DFT results

adsorbate-free Mo(110), Cl atom (bonded to 3 Mo of the surface) of the adsorbed product of the step TaCl5 → TaCl4* + Cl*, coverage 0.89 per nm² by r2SCAN+rVV10 (remark: the product may have lower forms) → shortest adsorbate–surface Cl–Mo distance 2.46 Å, longest adsorbate–surface Cl–Mo bond 2.63 Å, height relative to the topmost heavy atom of the surface before adsorption 1.9 Å